crystal & space group & system & theory & remark & result \\
\hline
parallel-plate capacitor of wurtzite-type Al0.67Sc0.33N(0001) with both Al(111) plates grounded & - & film: 16 cation layers, single domain, alloy ordering: zigzag minority-cation chains, electrodes: FCC Al strained to film, interfaces: abrupt & r2SCAN+rVV10 & not checked against measurements; an electrode reconstructed & out-of-plane zero-field polarization of the structure in the film's middle (counted from the layered hexagonal structure) 106.9 μC/cm²; electric displacement field in the film's middle 107.2 μC/cm²; out-of-plane strain in the film's middle (relative to the bulk at the same in-plane lattice) 0.1 % \\
pristine NiAl(110) & - & Hf atom (bonded to 3 N and 5 C) of intact adsorbed HfCp(NMe2)3, θ = 1.08 nm⁻² & r2SCAN ΔSCF on r2SCAN+rVV10 geometries & not checked against measurements; less sure for a transition metal in a compound & initial-state part of the Hf 4f7/2 shift (relative to Hf bonded to 3 N and 5 C in gaseous HfCp(NMe2)3, after adding the adsorbate-free surface's work function) 2.25 eV \\
cubic cobalt disilicide (CoSi2) & Fm-3m & CaF2-type, under uniaxial tensile stress along [210] & DFT (PBEsol) & - & true tensile stress (at 1% tensile strain) 1.76 GPa; true tensile stress (at 2.5% tensile strain) 4.31 GPa; true tensile stress (at 5% tensile strain) 8.27 GPa; true tensile stress (at 7.5% tensile strain) 11.9 GPa; true tensile stress (at 10% tensile strain) 15.2 GPa \\
(2×1)-reconstructed Si(100) surface with each dimer atom capped by a single Cl & - & etch step (*O)(*Si)(*SiCl)SiCl + HCl(g) → (*O)(*SiCl)SiCl2 + *SiH (HCl breaking the Si-Si back bond; O inserted in one of its back bonds), lateral cell size: 1.18 nm² & r2SCAN+rVV10 & - & Si-Cl distance at the transition state (a bond that the reaction forms) 2.38 Å; Si-H distance at the transition state (a bond that the reaction forms) 2.01 Å; Cl-H distance at the transition state (a bond that the reaction breaks) 1.40 Å; Si-Si distance at the transition state (a bond that the reaction breaks) 2.77 Å; lower bound on the transition state's imaginary frequency 601 cm-1 \\
bare Mo(110) vs. amorphous Si3N4, NH2 and NH densities 4.3 and 4.3 nm⁻² & - & initial uptake of MoO2Br2 after the inhibitor acetylacetone (enol) (100 Pa; a full layer wherever it stays), precursor pressure of 10 Pa & transition-state theory on optB88-vdW//r2SCAN+rVV10 (no better than guessing on published processes) & r2SCAN+rVV10 missed its lab check on sticking probabilities; first steps on ideal surfaces, not a film's selectivity; one patch of a glass that a learned potential made; the limits are for a further step that takes 1 s or no time; the slab has a lower form; this approach missed its lab check on selectivity; uptake on Mo(110) is rough & lower limit of log10 of the uptake rate on Mo(110) over that on Si3N4 (250 °C) 8.0; lower limit of log10 of the uptake rate on Mo(110) over that on Si3N4 (400 °C) 3.1; lower limit of log10 of the uptake rate on Mo(110) over that on Si3N4 (550 °C) -0.1; upper limit of log10 of the uptake rate on Mo(110) over that on Si3N4 (250 °C) 13.3; upper limit of log10 of the uptake rate on Mo(110) over that on Si3N4 (400 °C) 10.2; upper limit of log10 of the uptake rate on Mo(110) over that on Si3N4 (550 °C) 8.2 \\
amorphous In-Ga-Zn oxide (In:Ga:Zn = 3:1:1) & - & O atom (bonded to 4 In; 2.78 Å from the defect) at interstitial H (charge -1; as H on metal; nearest metals Ga at 1.7 Å, In at 1.8 Å, Zn at 2.7 Å, In at 3.2 Å and In at 3.3 Å) & LAK on r2SCAN geometries & such values missed their lab check; a learned potential made the glass; usually not the lowest form at this charge & quadrupole coupling C_Q of ¹⁷O -3.25 MHz \\
polar orthorhombic (Pca21) ZrO2 with In on 12.5% of the cation sites and Ta on 12.5% of the cation sites & - & cell relaxed to zero stress, single Zr24In4Ta4O64 SQS, all units switched together through Pbcm, oxygen penetrating the cation planes & HSE06 on r2SCAN+rVV10 geometries & not checked against measurements & switching barrier 157.2 meV per formula unit \\
hydrogen interstitial (H_i) in a-In-Ga-Zn-O with In:Ga:Zn = 10:1:1 & - & model 3 (177 atoms/cell) & r2SCAN meta-GGA & a learned potential made the glass; the activation energy is too high, to judge by measurements & long-range migration barrier from the deepest site (charge +1) 1.32 eV \\
gas-phase reaction SiEtCl3 → SiEtCl2 + Cl & - & - & ωB97M(2)//PBE0-D3(BJ) & - & bond dissociation enthalpy at 298 K 470.7 kJ/mol \\
reaction Al(CH3CH(CH2)CH3)2(CH3CH(CH3)O)* → Al(CH3CH(CH2)CH3)(CH3CH(CH3)O)* + CH3CH(CH2)CH3* on Al-terminated γ-TiAl(110) & - & - & RPBE//rev-vdW-DF2 & - & activation barrier from the adsorbed reactant 0.08 eV; energy of the transition state relative to the gas-phase reactant -0.21 eV \\
isolated Br⁰–Ta⁰ atom pair & - & lowest state found, head-on (180° c.m. scattering), c.m. energies & scalar-relativistic PBE0 & not checked against measurements & distance of closest approach (at 300 eV) 0.915 Å; distance of closest approach (at 1000 eV) 0.676 Å; distance of closest approach (at 3000 eV) 0.501 Å \\
HI(ads) + O(ads) → OH(ads) + I(ads) on Al-terminated Al3Ti(110) & - & - & rev-vdW-DF2 & - & I-H distance in the transition state (breaking bond) 1.65 Å; H-O distance in the transition state (forming bond) 2.32 Å; magnitude of the transition state's imaginary frequency (rigid slab) 251 cm-1; net Bader charge on the adsorbate in the transition state -1.69 e; zero-point correction to the forward barrier -0.01 eV \\